Within PET-OMAD-S (machine-learned potential), the Na4OBr2 (001) surface (space group I4/mmm) (14.5 Å thick) is found to have a surface energy γ of 0.17 J/m².
Within PET-OMat-S (machine-learned potential), the (100) surface of Hf4PtCd (space group C2/m) (11.3 Å film) is found to have a surface energy γ of 2.09 J/m².
The (100) surface of orthorhombic ZnSiN2 (space group Pna21) (5.2 Å film) was studied in GGA-PBEsol, where its surface energy γ equals 1.85 J/m².
the CdHgBeTe3 (11-20) surface (space group P3m1) (4.5 Å thick) was studied in GGA-PBE, where its surface energy γ equals 0.08 J/m².
Within r2SCAN+rVV10, the NiAl (10-10) surface (space group R-3m) (8.7 Å thick) is found to have a surface energy γ of 1.82 J/m².
the GeSiC (11-20) surface (space group P3m1) (9.9 Å thick) was studied in GGA-PBE (remark: doubtful: it includes the strain energy of another functional's geometry), where its surface energy γ equals 0.80 J/m².
the CuZnS2 (11-20) surface (space group P3m1) (5.6 Å thick) was studied in r²SCAN (remark: doubtful: it includes the strain energy of another functional's geometry), where its surface energy γ equals 0.56 J/m².
Within GGA-PBEsol, the InGaBi2 (11-20) surface (space group P3m1) (4.6 Å thick) is found to have a surface energy γ of 0.28 J/m².